Calculated properties

MEAM (force field) run on V5Ni (Cmmm) (remark: without LO-TO splitting) finished: ω_max(Γ) = 327 1/cm